DFT results

- ordered TiPdCuGa0.5Al0.5 (space group P-4m2): r²SCAN small-sphere absorption in water over the 400–700 nm range 13 μm²/μm³, small-sphere absorption in water over the 700–1350 nm range 5.4 μm²/μm³